We ran PBE on the (0001) surface of ilmenite NiTiO3 (R-3) (18.4 Å film) and found that its maximum spin magnetic moment on a single atom is 1.524 μB.
We ran PBEsol on the (110) surface of ScAlN2 (P4/mmm) (6.4 Å film) and found that its computed VBM–CBM gap is 1.28 eV.
We ran HSE06 on TiHfO4 (P2/c, No. 13) and found that its computed direct band gap is 4.401 eV.
We ran PBE on a neutral strontium-on-magnesium antisite in Mg2SrSb2 (P-3m1, No. 164) (vs. pure elements, 30 atoms/cell) (remark: doubtful) and found that its energy of formation is -0.02 eV.
We ran LDA on a (100) slab of Al2GaP3 (I-4m2, No. 119) (d_slab = 7.8 Å) (remark: doubtful: it includes the strain energy of another functional's geometry) and found that its surface energy γ is 1.03 J/m2.
We ran PBEsol on a (110) slab of zinc-blende CdTe (d_slab = 11.5 Å) and found that its surface energy γ is 0.28 J/m2.
When CrAuO2 (R-3m, No. 166) is calculated with revPBE, the maximum spin magnetic moment on a single atom is 2.723 μB.
We ran r2SCAN on a (100) slab of C54 TiGe2 (Fddd, No. 70) (d_slab = 4.9 Å) and found that its work function is 4.69 eV.
When Sb substituting for W in WMo3Se2Te6 (P3m1) (1 in 4) is calculated with rVV10 (remark: doubtful), the total magnetic moment per cell is 1 μB.
When a sheet of Hf2Se3S (Cm) (2 layers) is calculated with PBEsol, the EA is 5.25 eV.
We ran HSE06@PBE on SnMgSSe (R3m, No. 160) and found that its computed direct band gap is 1.008 eV.
We ran LDA on a (11-20) slab of GaBP2 (R3m, No. 160) (d_slab = 5.3 Å) (remark: doubtful: it includes the strain energy of another functional's geometry) and found that its surface energy γ is 1.00 J/m2.